TlSe-type InGaSe2
functional: DFT (LDA)
remark: doubtful: it includes the strain energy of another functional's geometry
ΔE relative to Cm: 46.03 meV atom⁻¹

TiSi2O6 [C2], +0.75% biaxial strain in the (001) plane
functional: RPBE
theoretical smallest direct gap: 4.127 eV

CoNiAl2 [P4/mmm, #123]
functional: DFT (LDA)
E_f: -0.7 eV per atom

BaSrSnTiO6 [Pmmm]
functional: LAK
mh* (harmonic average over directions): 1.224 mₑ

SnSi2CGe2 [P3m1, #156]
functional: DFT (r2SCAN)
a: 3.792 Å
length of lattice vector c: 18.86 Å
calculated density: 4.697 g/cm3
mean nearest-neighbour distance: 2.215 Å
d_min(C–first shell): 1.896 Å
maximum distance from C to its first-shell neighbors: 1.902 Å

CdPbS2 [P-4m2, #115]
functional: MACE-MPA-0 (machine-learned potential)
volume: 31 Å^3/atom

TaNb3Se8 [P2/m]
functional: PW91
remark: doubtful: it includes the strain energy of another functional's geometry
E_f: -0.6 eV per atom

GdGa3O6 [Cm, #8]
functional: MACE-MPA-0+D3(BJ) (machine-learned potential)
compression modulus: 128 GPa

PtCu5Al2 [R-3m, #166]
functional: DFT (r2SCAN)
calculated density: 9.352 g/cm3
mean nearest-neighbour distance: 2.474 Å
a: 4.142 Å
length of lattice vector c: 20.32 Å
average of the 14 shortest interatomic distances from the Pt site: 2.720 Å

TaNbCo6 [P4/mmm, #123]
functional: DFT (PBE)
E_f: -0.2 eV per atom

NiRu [P4/mmm, #123]
functional: CHGNet 0.3.0 (machine-learned potential)
volume: 12 Å^3/atom

Au2AgInSn4 [P2/m, #10], in the unit cell of Au2CuInSn4
functional: rev-vdW-DF2
D(E) averaged from about 0.2 eV below to about 0.2 eV above EF: 0.433 states/eV per atom